We ran DFT (PBEsol) on InP grown cation-first on SiGe₆Sn that is strained by +1% and found that its absolute strain in the barrier layer is 1.15 %. We ran DFT (PBE) on the HO–Si–CH₂–Si–Cl dimer under −1% strain and found that its sum of the strain and steric energies is 0.57 eV per dimer and its ionization energy (IE) is 4.81 eV. When 3.25 nm of Zr-doped HfO₂ (isolated dopants) on an interfacial layer of SiO₂ 1.4 nm thick with a dipole of +0.4 V is calculated with HSE06 trap levels in a multiphonon trap-assisted tunnelling and Tsu-Esaki device model, the log10 gate leakage (A/cm^2) is -5.19. When the (1 1 0) surface of D8m pentatungsten trisilicide is calculated with r2SCAN meta-GGA, the surface energy is 2.44 J/m².